Formula & Functional & Smallest bond length between C of the adsorbate and Ir of the surface [Å] & Smallest bond length between O of the adsorbate and Ir of the surface [Å] & r(C–H) within the adsorbate [Å] & Longest C-C bond length in the adsorbate [Å] & r(C–O) within the adsorbate [Å] \\
\hline
CHCCH(CH)O adsorbed on Ir(100) & rev-vdW-DF2 & 2.05 & 2.11 & 1.10 & 1.54 & 1.47 \\